Relaxed structures from a DFT study of Ga on Si's site next to interstitial Ni in Si (Fd-3m)

They can include metastable forms and reference structures, such as a clean host or a free molecule. Learned potentials proposed many of the starting structures, and made any amorphous part.

A periodic cell (GaNiSi255, net moment 1 μB), relaxed in HSE06:
257
Lattice="-10.8781 10.8781 10.8781 10.8781 -10.8781 10.8781 10.8781 10.8781 -10.8781" pbc="T T T"
Si 9.517 9.526 -9.513
Si 10.874 8.158 -8.16
Si 8.157 10.882 -8.155
Si 9.517 6.801 -6.796
Si 6.797 9.521 -6.796
Si 12.234 9.518 -6.803
Si 5.438 5.44 -5.439
Si 10.875 5.439 -5.438
Si 8.157 8.16 -5.438
Si 13.589 8.154 -5.444
Si 5.438 10.881 -5.439
Si 8.157 13.597 -5.442
Si 4.078 4.081 -4.079
Si 9.516 4.079 -4.079
Si 6.798 6.798 -4.08
Si 12.234 6.8 -4.081
Si 4.078 9.52 -4.08
Si 9.517 9.522 -4.082
Si 6.798 12.24 -4.079
Si 4.082 14.958 -4.077
Si 5.438 2.721 -2.719
Si 8.158 5.44 -2.72
Si 13.597 5.439 -2.726
Si 5.438 8.158 -2.722
Si 10.877 8.166 -2.725
Si 2.748 10.884 -2.696
Si 8.157 10.879 -2.722
Si 5.442 13.6 -2.716
Si 20.394 1.36 -1.361
Si 6.802 4.077 -1.358
Si 12.239 4.081 -1.367
Si 4.08 6.799 -1.36
Si 9.519 6.808 -1.37
Si 14.954 6.796 -1.361
Si 6.798 9.519 -1.362
Si 9.518 12.236 -1.361
Si 4.077 17.675 -1.362
Si 1.376 9.532 -1.34
Si 4.098 12.242 -1.34
Si 10.874 0.003 0.002
Si 2.717 2.719 -0.005
Si 8.161 2.716 0.002
Si 13.61 2.722 -0.018
Si 0.002 5.426 0.014
Si 5.44 5.438 -0.001
Si 10.88 5.452 -0.018
Si 2.727 8.156 0.01
Si 8.158 8.16 -0.004
Si 0.008 10.881 0.019
Si 5.45 10.876 0.011
Si 2.72 13.599 0.003
Si 0.001 16.318 0.002
Si 5.437 16.316 -0.001
Si 2.718 19.035 -0.001
Si 6.781 1.339 1.33
Si 12.249 1.377 1.34
Si 9.534 4.091 1.34
Si 14.957 -1.357 1.357
Si 1.355 1.362 1.354
Si 17.675 1.359 1.359
Si -1.361 4.072 1.368
Si 4.078 4.077 1.356
Si 14.958 4.082 1.357
Si 1.361 6.796 1.364
Si 6.801 6.799 1.357
Si 12.24 6.8 1.357
Si -1.361 9.519 1.365
Si 4.085 9.517 1.367
Si 9.517 9.517 1.359
Si 1.366 12.243 1.371
Si 6.805 12.237 1.365
Si -1.356 14.965 1.371
Si 4.078 14.958 1.361
Si 1.359 17.677 1.361
Si 16.313 -2.714 2.724
Si 2.711 -0.004 2.709
Si 8.117 -0.041 2.669
Si 13.596 0.011 2.706
Si 0.001 2.716 2.725
Si 5.435 2.7 2.702
Si 16.315 2.72 2.717
Si 10.937 2.779 2.688
Si -2.72 5.439 2.719
Si 2.723 5.436 2.721
Si 8.168 5.438 2.706
Si 13.615 5.457 2.72
Si 0 8.156 2.722
Si 5.444 8.155 2.724
Si 10.878 8.157 2.717
Si -2.717 10.881 2.724
Si 2.723 10.876 2.725
Si 8.161 10.877 2.723
Si 0.001 13.599 2.727
Si 5.438 13.595 2.718
Si -2.722 16.321 2.725
Si 2.714 16.312 2.721
Si 12.236 -1.369 4.046
Ga 9.533 1.374 3.955
Si 6.789 4.078 4.046
Si 14.955 -4.078 4.082
Si 6.791 -1.367 4.072
Si -1.361 1.359 4.081
Si 4.064 1.357 4.067
Si 14.956 1.36 4.078
Si 1.362 4.079 4.082
Si 12.263 4.105 4.079
Si 17.675 4.079 4.077
Si -1.361 6.797 4.081
Si 4.08 6.797 4.082
Si 9.518 6.798 4.078
Si -4.075 9.523 4.082
Si 1.359 9.518 4.08
Si 6.801 9.518 4.082
Si 12.237 9.517 4.077
Si -1.359 12.24 4.083
Si 4.081 12.237 4.082
Si -4.081 14.957 4.08
Si 1.358 14.957 4.084
Si 6.797 14.954 4.075
Si 4.07 17.669 4.078
Si 10.875 -5.437 5.441
Si 8.151 -2.744 5.425
Si 13.592 -2.713 5.434
Si -0.001 0 5.437
Si 5.414 -0.007 5.425
Si 2.721 2.718 5.441
Si 13.602 2.723 5.44
Si -5.438 5.439 5.438
Si 0 5.438 5.44
Si 5.445 5.434 5.434
Si 10.881 5.445 5.439
Si -2.719 8.158 5.44
Si 2.719 8.158 5.439
Si 8.161 8.158 5.44
Si -5.44 10.88 5.44
Si 0 10.877 5.44
Si 5.44 10.877 5.44
Si 10.877 10.877 5.436
Si -2.722 13.598 5.44
Si 2.719 13.595 5.44
Si 5.434 16.31 5.434
Si 10.962 -0.058 5.502
Si 8.1 2.804 5.501
Ni 8.843 0.685 6.115
Si 9.517 -6.8 6.798
Si 6.795 -4.092 6.794
Si 12.234 -4.072 6.8
Si 9.556 -1.455 6.805
Si 4.066 -1.363 6.794
Si 1.358 1.359 6.798
Si 6.703 1.399 6.805
Si 12.273 1.355 6.825
Si -1.36 4.075 6.794
Si 4.086 4.076 6.8
Si 9.513 4.115 6.825
Si -4.079 6.797 6.796
Si 1.36 6.799 6.799
Si 6.8 6.798 6.798
Si 12.238 6.802 6.801
Si -1.36 9.517 6.799
Si 4.078 9.519 6.799
Si 9.52 9.518 6.799
Si -4.081 12.239 6.799
Si 1.359 12.237 6.799
Si 6.802 12.237 6.796
Si 4.079 14.954 6.797
Si 5.428 -2.73 8.143
Si -2.72 5.432 8.15
Si 8.159 -5.442 8.16
Si 13.596 -5.436 8.157
Si 10.898 -2.74 8.219
Si 2.716 0.002 8.16
Si 8.162 0.004 8.208
Si -0.001 2.718 8.157
Si 5.418 2.74 8.219
Si 10.874 2.716 8.155
Si 2.721 5.438 8.157
Si 13.595 5.438 8.158
Si 8.164 5.469 8.182
Si -5.444 8.155 8.152
Si 0.001 8.159 8.159
Si 5.438 8.158 8.156
Si 10.879 8.163 8.162
Si -2.722 10.877 8.157
Si 2.719 10.878 8.158
Si 8.159 10.878 8.156
Si -0.001 13.597 8.157
Si 5.445 13.598 8.153
Si 6.8 -6.8 9.519
Si 12.235 -6.799 9.516
Si 9.515 -4.097 9.541
Si 1.358 -1.358 9.519
Si 6.78 -1.377 9.51
Si 4.061 1.357 9.541
Si 9.529 1.371 9.546
Si -4.077 4.08 9.519
Si 1.359 4.078 9.516
Si 6.812 4.097 9.538
Si 12.235 4.077 9.518
Si -1.361 6.787 9.504
Si 4.078 6.8 9.518
Si 9.521 6.818 9.538
Si -9.518 9.521 9.519
Si -4.085 9.513 9.509
Si 1.357 9.522 9.52
Si 6.799 9.518 9.516
Si -6.811 12.238 9.504
Si -1.361 12.237 9.516
Si 4.088 12.239 9.508
Si 10.875 -10.877 10.876
Si 8.158 -8.16 10.88
Si 5.44 -5.438 10.877
Si 2.72 -2.718 10.877
Si 8.159 -2.718 10.88
Si -0.002 0.001 10.879
Si 5.44 0.001 10.88
Si -2.719 2.717 10.876
Si 2.706 2.722 10.892
Si 8.16 2.728 10.897
Si -0.001 5.437 10.873
Si 5.436 5.447 10.888
Si -2.724 8.14 10.854
Si 2.717 8.16 10.877
Si 8.156 8.17 10.889
Si -5.458 10.874 10.854
Si 5.44 10.878 10.874
Si 6.797 -4.077 12.239
Si 4.081 -1.361 12.239
Si 1.351 1.36 12.246
Si 6.798 1.36 12.243
Si -1.359 4.075 12.233
Si 4.076 4.082 12.242
Si -4.083 6.799 12.234
Si 1.356 6.799 12.234
Si 6.797 6.806 12.245
Si -6.8 9.515 12.234
Si -1.381 9.502 12.208
Si 5.446 -2.712 13.601
Si 2.719 0 13.598
Si -0.004 2.722 13.603
Si 5.435 2.72 13.6
Si -2.724 5.431 13.587
Si 2.716 5.443 13.6
Si -5.45 8.148 13.602
Si -0.02 8.155 13.58
Si -1.363 6.785 14.945
Si 4.09 -4.068 14.958
Si -1.361 1.36 14.959
Si 4.077 1.36 14.959
Si 1.359 4.082 14.96
Si 2.719 -2.718 16.316
Si -2.72 2.72 16.315
Si 2.718 2.72 16.318
Si 4.076 -1.359 17.674
Si 1.354 1.36 17.672
Si 2.711 0.001 19.028
Si -0.002 2.719 19.035

A periodic cell (GaNiSi255, charge -1), relaxed in HSE06:
257
Lattice="-10.8781 10.8781 10.8781 10.8781 -10.8781 10.8781 10.8781 10.8781 -10.8781" pbc="T T T"
Si 9.48 6.798 -6.761
Si 5.436 5.437 -5.437
Si 10.875 5.436 -5.435
Si 8.136 8.169 -5.417
Si 4.078 4.077 -4.078
Si 9.517 4.076 -4.077
Si 14.956 4.08 -4.081
Si 6.787 6.798 -4.068
Si 12.242 6.802 -4.088
Si 4.076 9.518 -4.078
Si 9.516 9.524 -4.074
Si 6.799 12.238 -4.08
Si 10.877 2.716 -2.716
Si 16.315 2.721 -2.721
Si 2.717 5.436 -2.717
Si 8.156 5.437 -2.718
Si 13.595 5.441 -2.723
Si 5.431 8.158 -2.712
Si 10.88 8.158 -2.724
Si 2.719 10.879 -2.719
Si 8.156 10.879 -2.716
Si 5.441 13.599 -2.722
Si 2.736 16.315 -2.722
Si 9.515 1.359 -1.358
Si 1.363 4.07 -1.356
Si 6.797 4.077 -1.359
Si 12.239 4.079 -1.361
Si 4.074 6.796 -1.355
Si 9.52 6.799 -1.362
Si 1.36 9.519 -1.357
Si 6.797 9.518 -1.358
Si 4.08 12.239 -1.361
Si 1.363 14.96 -1.363
Si 5.458 0.005 0.009
Si 10.876 -0.001 0.001
Si 2.727 2.697 -0.008
Si 8.166 2.729 0.004
Si 13.598 2.718 -0.001
Si 0.002 5.434 -0.001
Si 5.436 5.436 0.002
Si 10.882 5.442 -0.001
Si 2.717 8.158 0.002
Si 8.159 8.157 -0.001
Si 0 10.879 0.001
Si 5.438 10.879 0
Si 2.721 13.599 -0.002
Si -0.006 16.297 0.009
Si 14.959 -1.36 1.36
Si 20.387 -1.361 1.359
Si 4.123 -1.341 1.379
Si 1.36 1.368 1.359
Si 6.809 1.37 1.358
Si 12.237 1.359 1.359
Si 17.671 1.361 1.366
Si -1.362 4.084 1.365
Si 4.075 4.07 1.355
Si 9.525 4.086 1.36
Si 14.955 4.081 1.36
Si 1.359 6.796 1.36
Si 6.798 6.797 1.358
Si 12.239 6.801 1.361
Si -1.36 9.518 1.359
Si 4.076 9.519 1.358
Si 9.519 9.517 1.36
Si 1.36 12.24 1.359
Si 6.799 12.237 1.36
Si 4.082 14.96 1.355
Si 1.34 17.631 1.379
Ni 0.911 -0.912 1.808
Si 5.458 -2.711 2.725
Si 10.876 -2.719 2.719
Si 2.8 0.023 2.742
Si 8.158 0.001 2.721
Si 13.597 -0.002 2.717
Si 19.034 -0.004 2.717
Si 0.002 2.721 2.717
Si 5.441 2.723 2.722
Si 10.879 2.72 2.719
Si 16.313 2.721 2.721
Si -2.722 5.442 2.721
Si 2.72 5.434 2.717
Si 8.161 5.442 2.721
Si 13.597 5.44 2.72
Si 0.002 8.158 2.717
Si 5.435 8.158 2.715
Si 10.878 8.159 2.721
Si -2.721 10.876 2.719
Si 2.718 10.879 2.719
Si 8.158 10.877 2.718
Si -0.002 13.597 2.721
Si 5.437 13.598 2.716
Si -2.724 16.314 2.722
Si 2.71 16.297 2.725
Si -0.024 18.955 2.743
Si 9.515 -4.078 4.079
Si 1.36 -1.361 4.088
Si 6.809 -1.362 4.09
Si 12.237 -1.361 4.079
Si 17.671 -1.354 4.081
Si -1.354 1.353 4.073
Si 4.08 1.397 4.116
Si 9.52 1.359 4.078
Si 14.953 1.357 4.077
Si -4.079 4.078 4.08
Si 1.354 4.084 4.081
Si 6.801 4.082 4.08
Si 12.237 4.078 4.079
Si -1.358 6.802 4.077
Si 4.079 6.796 4.077
Si 9.518 6.801 4.081
Si -4.079 9.519 4.079
Si 1.36 9.518 4.079
Si 6.791 9.518 4.073
Si -1.359 12.236 4.078
Si 4.077 12.24 4.079
Si 1.361 14.946 4.09
Si 10.877 -5.436 5.436
Si 2.727 -2.728 5.417
Si 8.166 -2.716 5.448
Si 13.598 -2.721 5.438
Si 0.002 -0.003 5.441
Si 5.441 0.002 5.443
Si 10.879 -0.001 5.439
Si 16.313 0.001 5.441
Si -2.715 2.714 5.434
Si 8.161 2.72 5.439
Si 13.597 2.715 5.434
Si -5.437 5.437 5.44
Si -0.002 5.442 5.441
Si 5.44 5.441 5.441
Si 10.881 5.44 5.44
Si -2.715 8.158 5.434
Si 2.72 8.157 5.438
Si 8.149 8.162 5.431
Si -5.441 10.874 5.44
Si 0 10.876 5.44
Si 5.435 10.879 5.436
Si -2.72 13.595 5.439
Si 2.715 13.589 5.449
Si 2.708 2.74 5.46
Si 9.517 -6.796 6.796
Si 6.797 -4.079 6.797
Si 12.239 -4.081 6.799
Si 4.075 -1.364 6.79
Si 9.525 -1.36 6.806
Si 1.353 1.361 6.804
Si 6.801 1.36 6.801
Si 12.237 1.359 6.798
Si -1.361 4.078 6.798
Si 4.079 4.09 6.81
Si 9.52 4.079 6.798
Si 14.953 4.072 6.792
Si -4.073 6.803 6.792
Si 1.359 6.801 6.8
Si 6.8 6.799 6.8
Si 12.242 6.795 6.801
Si -6.796 9.514 6.801
Si -1.36 9.519 6.798
Si 4.08 9.517 6.799
Si 9.507 9.516 6.788
Si -4.08 12.235 6.799
Si 1.359 12.231 6.806
Si 6.796 12.238 6.796
Si 10.872 8.167 8.139
Si 10.875 -8.155 8.156
Si 8.156 -5.438 8.157
Si 5.436 -2.718 8.155
Si 10.882 -2.721 8.162
Si 2.719 -0.003 8.154
Si 8.161 0.001 8.162
Si -0.002 2.721 8.162
Si 5.44 2.721 8.16
Si 10.881 2.72 8.16
Si -2.721 5.437 8.156
Si 2.719 5.446 8.166
Si 8.163 5.44 8.16
Si -5.438 8.141 8.156
Si -0.001 8.159 8.159
Si 5.442 8.16 8.161
Si -2.721 10.874 8.16
Si 2.72 10.873 8.162
Si 8.154 10.88 8.156
Si -5.441 13.592 8.16
Si 9.481 -9.481 9.517
Si 6.787 -6.788 9.518
Si 4.074 -4.075 9.516
Si 9.52 -4.082 9.518
Si 1.359 -1.36 9.516
Si 6.798 -1.362 9.517
Si -1.358 1.357 9.522
Si 4.079 1.357 9.516
Si 9.518 1.362 9.52
Si -4.073 4.073 9.522
Si 1.359 4.081 9.521
Si 6.8 4.08 9.519
Si -6.795 6.794 9.514
Si -1.361 6.797 9.517
Si 4.081 6.803 9.523
Si 9.537 6.792 9.512
Si -4.083 9.514 9.515
Si 1.358 9.517 9.521
Si 6.807 9.514 9.522
Si -6.793 12.218 9.512
Si 4.081 12.235 9.518
Si 8.137 -8.138 10.889
Si 5.431 -5.432 10.878
Si 2.717 -2.718 10.878
Si 8.159 -2.721 10.877
Si 0.002 -0.002 10.878
Si 5.435 -0.005 10.877
Si -2.716 2.715 10.878
Si 2.72 2.718 10.877
Si 8.148 2.711 10.882
Si -5.438 5.437 10.861
Si -0.001 5.44 10.878
Si 5.442 5.441 10.88
Ga -8.178 8.176 10.896
Si -2.722 8.156 10.876
Si 2.719 8.16 10.88
Si 8.18 8.151 10.871
Si 5.443 10.876 10.878
Si 6.797 -4.077 12.238
Si 4.076 -1.361 12.239
Si 1.36 1.359 12.238
Si 6.791 1.353 12.238
Si -1.36 4.079 12.238
Si 4.08 4.079 12.236
Si 9.507 4.068 12.236
Si -4.083 6.795 12.234
Si 1.358 6.801 12.237
Si 6.807 6.802 12.234
Si -1.363 9.517 12.237
Si 5.438 -2.72 13.598
Si 2.718 -0.001 13.599
Si 0 2.72 13.596
Si 5.435 2.716 13.599
Si -2.721 5.44 13.594
Si 2.72 5.442 13.593
Si 5.443 8.158 13.596
Si -6.793 6.792 14.938
Si 4.08 -4.081 14.958
Si 1.36 -1.361 14.96
Si -1.359 1.359 14.956
Si 4.077 1.359 14.96
Si -4.08 4.079 14.955
Si 1.359 4.086 14.951
Si 6.795 4.076 14.958
Si 4.081 6.798 14.955
Si 2.721 -2.722 16.319
Si -0.002 0.001 16.317
Si -2.72 2.72 16.314
Si 2.715 2.729 16.309
Si -5.441 5.44 16.312
Si 1.361 1.37 17.666
Si 2.71 0.005 19.017
Si 1.34 -1.341 20.352
Si -0.024 0.023 21.675

A periodic cell (GaNiSi255, net moment 1 μB), relaxed in DD-r2SCAN (8.5% exact exchange):
257
Lattice="-10.8755 10.8755 10.8755 10.8755 -10.8755 10.8755 10.8755 10.8755 -10.8755" pbc="T T T"
Si 9.515 9.523 -9.511
Si 10.872 8.157 -8.158
Si 8.155 10.879 -8.154
Si 9.514 6.8 -6.794
Si 6.796 9.519 -6.795
Si 12.231 9.516 -6.801
Si 10.872 5.438 -5.437
Si 8.155 8.159 -5.437
Si 13.586 8.152 -5.443
Si 5.436 10.878 -5.438
Si 9.514 4.078 -4.078
Si 6.796 6.797 -4.079
Si 12.231 6.798 -4.08
Si 9.515 9.519 -4.081
Si 6.796 12.237 -4.079
Si 4.082 14.955 -4.076
Si 5.437 2.721 -2.719
Si 8.156 5.439 -2.719
Si 13.595 5.439 -2.725
Si 5.436 8.157 -2.721
Si 10.875 8.163 -2.724
Si 2.746 10.882 -2.696
Si 8.156 10.876 -2.721
Si 5.441 13.596 -2.716
Si 2.718 16.313 -2.719
Si 6.801 4.077 -1.358
Si 12.237 4.081 -1.367
Si 4.078 6.797 -1.36
Si 9.517 6.805 -1.368
Si 14.952 6.796 -1.361
Si 6.797 9.517 -1.362
Si 1.359 14.954 -1.357
Si 4.077 17.672 -1.362
Si 1.374 9.531 -1.341
Si 4.096 12.239 -1.341
Si 10.871 0.003 0.002
Si 2.717 2.719 -0.005
Si 8.16 2.715 0.002
Si 13.605 2.722 -0.016
Si 0.002 5.427 0.011
Si 5.439 5.436 -0.001
Si 10.878 5.449 -0.016
Si 2.725 8.155 0.008
Si 8.156 8.157 -0.004
Si 0.009 10.879 0.021
Si 5.448 10.873 0.01
Si 2.721 13.596 0.004
Si 0.001 16.316 0.004
Si 5.436 16.312 -0.002
Si 2.717 19.031 -0.002
Si 6.781 1.339 1.329
Si 12.243 1.377 1.342
Si 9.533 4.087 1.342
Si 14.952 -1.356 1.357
Si 1.354 1.361 1.353
Si 17.671 1.359 1.358
Si -1.36 4.072 1.366
Si 4.079 4.075 1.356
Si 14.954 4.081 1.356
Si 1.361 6.794 1.363
Si 6.8 6.796 1.357
Si 12.237 6.798 1.356
Si -1.36 9.516 1.364
Si 4.084 9.514 1.366
Si 9.515 9.515 1.358
Si 1.367 12.24 1.372
Si 6.804 12.234 1.364
Si -1.355 14.962 1.372
Si 4.078 14.954 1.361
Si 1.359 17.673 1.361
Si 16.309 -2.713 2.722
Si 2.71 -0.004 2.707
Si 8.117 -0.04 2.671
Si 13.59 0.011 2.707
Si 0.002 2.716 2.723
Si 5.436 2.699 2.703
Si 16.311 2.719 2.716
Si 10.925 2.769 2.697
Si -2.719 5.439 2.718
Si 2.723 5.434 2.72
Si 8.167 5.434 2.707
Si 13.61 5.454 2.719
Si 0 8.154 2.721
Si 5.443 8.152 2.722
Si 10.875 8.155 2.716
Si -2.717 10.878 2.723
Si 2.723 10.873 2.724
Si 8.16 10.874 2.722
Si 0.001 13.596 2.727
Si 5.437 13.591 2.718
Si -2.721 16.318 2.724
Si 2.713 16.308 2.72
Si 12.222 -1.357 4.048
Ga 9.524 1.368 3.959
Si 6.799 4.066 4.048
Si 14.948 -4.073 4.081
Si 6.787 -1.369 4.068
Si -1.36 1.359 4.08
Si 4.063 1.356 4.065
Si 14.952 1.36 4.076
Si 1.362 4.078 4.08
Si 12.258 4.101 4.078
Si -1.36 6.796 4.079
Si 4.083 6.792 4.08
Si 9.516 6.796 4.076
Si -4.074 9.52 4.081
Si 1.36 9.514 4.079
Si 6.799 9.515 4.08
Si -1.359 12.236 4.082
Si 4.081 12.234 4.081
Si -4.081 14.955 4.079
Si 1.358 14.953 4.083
Si 6.797 14.95 4.074
Si 4.069 17.664 4.076
Si 10.873 -5.435 5.439
Si 16.31 -5.435 5.438
Si 8.147 -2.746 5.421
Si 13.583 -2.707 5.432
Si 0 0 5.436
Si 5.41 -0.01 5.421
Si -2.72 2.718 5.434
Si 2.721 2.716 5.439
Si 13.6 2.724 5.438
Si -5.436 5.438 5.436
Si 0.001 5.437 5.438
Si 5.449 5.427 5.432
Si 10.88 5.444 5.438
Si -2.718 8.156 5.438
Si 2.721 8.154 5.438
Si 8.159 8.155 5.437
Si -5.439 10.877 5.438
Si 0.001 10.874 5.439
Si 5.439 10.874 5.439
Si -2.721 13.595 5.439
Si 2.718 13.592 5.439
Si 5.433 16.305 5.432
Si 10.946 -0.045 5.508
Si 8.111 2.79 5.508
Ni 8.82 0.664 6.11
Si 9.515 -6.797 6.796
Si 14.952 -6.795 6.797
Si 6.792 -4.092 6.792
Si 12.228 -4.068 6.797
Si 4.064 -1.364 6.792
Si 9.544 -1.446 6.795
Si 14.952 -1.356 6.796
Si 1.359 1.359 6.796
Si 6.71 1.388 6.795
Si 12.269 1.361 6.825
Si -1.359 4.074 6.792
Si 4.088 4.072 6.797
Si 9.517 4.113 6.825
Si -4.078 6.795 6.794
Si 1.362 6.796 6.797
Si 6.8 6.796 6.796
Si 12.236 6.801 6.799
Si -1.359 9.515 6.797
Si 4.078 9.516 6.797
Si 9.517 9.516 6.797
Si -4.08 12.236 6.797
Si 1.359 12.233 6.797
Si 6.8 12.235 6.794
Si 4.078 14.95 6.796
Si 5.429 -2.727 8.141
Si -2.718 5.431 8.148
Si -5.442 8.153 8.149
Si 10.874 -8.157 8.155
Si 8.158 -5.439 8.158
Si 13.591 -5.433 8.155
Si 10.89 -2.731 8.21
Si 2.717 0.002 8.158
Si 8.166 0.01 8.203
Si -0.001 2.718 8.155
Si 5.425 2.734 8.21
Si 10.875 2.719 8.159
Si 2.723 5.435 8.155
Si 8.163 5.466 8.179
Si 0.002 8.156 8.156
Si 5.437 8.155 8.154
Si 10.877 8.161 8.159
Si -2.72 10.874 8.154
Si 2.719 10.875 8.156
Si 8.157 10.875 8.154
Si -0.001 13.594 8.154
Si 5.443 13.595 8.152
Si 9.514 -9.516 9.514
Si 6.799 -6.797 9.517
Si 12.233 -6.796 9.513
Si 9.513 -4.092 9.536
Si 1.359 -1.358 9.517
Si 6.784 -1.372 9.502
Si -1.36 1.358 9.514
Si 4.064 1.357 9.536
Si 9.528 1.372 9.546
Si -4.076 4.079 9.516
Si 1.36 4.077 9.513
Si 6.811 4.093 9.534
Si -1.36 6.786 9.502
Si 4.078 6.798 9.516
Si 9.52 6.816 9.535
Si -9.516 9.519 9.516
Si -4.084 9.511 9.505
Si 1.357 9.52 9.518
Si 6.797 9.516 9.514
Si -6.809 12.235 9.502
Si -1.361 12.234 9.512
Si 4.086 12.236 9.507
Si 10.872 -10.874 10.873
Si 8.157 -8.158 10.876
Si 5.439 -5.436 10.874
Si 2.72 -2.717 10.874
Si 8.156 -2.716 10.876
Si -0.002 0 10.876
Si 5.44 0 10.876
Si -2.718 2.716 10.873
Si 2.708 2.721 10.887
Si 8.16 2.728 10.896
Si 0 5.437 10.871
Si 5.435 5.444 10.884
Si -2.724 8.139 10.851
Si 2.717 8.159 10.874
Si 8.154 8.168 10.886
Si -5.456 10.871 10.851
Si 5.438 10.876 10.872
Si 6.795 -4.075 12.235
Si 4.081 -1.361 12.235
Si 1.353 1.359 12.242
Si 6.797 1.359 12.239
Si -1.358 4.074 12.229
Si 4.075 4.081 12.239
Si -4.082 6.796 12.23
Si 1.356 6.799 12.232
Si 6.795 6.804 12.242
Si -6.799 9.513 12.23
Si -1.38 9.5 12.205
Si 5.444 -2.712 13.597
Si 2.719 0 13.593
Si -0.003 2.721 13.599
Si 5.434 2.72 13.596
Si -2.723 5.429 13.582
Si 2.715 5.443 13.596
Si -5.45 8.145 13.595
Si -0.021 8.156 13.579
Si -1.363 6.782 14.94
Si 6.795 -6.797 14.951
Si 4.088 -4.068 14.954
Si 1.359 -1.361 14.951
Si -1.36 1.359 14.955
Si 4.076 1.359 14.955
Si 1.359 4.081 14.956
Si 2.719 -2.717 16.312
Si -0.001 -0.001 16.31
Si -2.719 2.719 16.311
Si 2.717 2.72 16.313
Si 4.076 -1.358 17.669
Si 1.354 1.36 17.667
Si 2.711 0.001 19.023
